Computed values

Formula & Space group & Method & Volume per atom [A^3/atom] \\
\hline
Li2BaPt3 & P6/mmm & r2SCAN & 18.0 \\